Simulation summary

SrZrO2Te (space group P4mm)
functional: GGA-PBEsol
E_form: -2.62 eV atom⁻¹

InPd₂La (space group R3̄m)
functional: MS2
E_form: -0.77 eV atom⁻¹